Computed values

Calculations on a CdI2-type ZnCl2 layer stacked antiparallel on PtS2 in the AbC AcB configuration (stacking sequence read from the bottom up, capital letters denote anions, lattice-matched by strain) with DFT-LDA (remark: not checked against measurements) yield an interlayer spacing between the facing atomic planes of 2.913 Å, an electrostatic potential step (vacuum above minus below) of 257.0 mV, an interlayer shear mode of rigid layers of 18.5 cm-1 and an interlayer breathing mode of rigid layers of 31.4 cm-1. Calculations on a bilayer of α-In2Se3-type In2Te3 (fourfold side down) in AbBcA BcCaB stacking (site order: bottom to top, uppercase = anion) with optB86b-vdW (remark: not checked against measurements; rough, as the gap is nearly or fully closed; a layer's own planes slip at some shifts, so it may keep its form only by symmetry; sensitive to the choice of valence shells) yield an interlayer spacing between the facing atomic planes of 3.030 Å. Calculations on the AbC AbC-stacked SnSSe/PtSe2 heterobilayer with SnSSe on top, ordered Se-Sn-S from the bottom (stacking sequence read from the bottom up, capital letters denote anions, lattice-matched by strain) with optB86b-vdW (remark: not checked against measurements; sensitive to the choice of valence shells) yield an interlayer spacing between the facing atomic planes of 2.859 Å. Calculations on a bilayer of GaSe-type GaInS2 (S-Ga-In-S from the bottom) on GaSe-type GaInS2 (S-In-Ga-S from the bottom) in AbbA BccB stacking (site order: bottom to top, uppercase = anion) with r2SCAN+rVV10 (remark: not checked against measurements) yield an interlayer spacing between the facing atomic planes of 3.126 Å, an electrostatic potential step (vacuum above minus below) of -0.2 mV, an interlayer shear mode of rigid layers of 15.9 cm-1, an interlayer breathing mode of rigid layers of 27.6 cm-1, a mean electrostatic potential at the upper layer's atoms minus the lower's of -0.8 mV and an electron transfer from the lower layer to the upper of 0.41 ×10¹² cm⁻².